Computed values

## SnSi4Se6S4 (#82)
Meep, on r2SCAN with the gap of HSE06 results
wire grid polarizer contrast ratio at 193 nm: 40.3 dB
wire-grid polarizer transmittance at 193 nm: 26 %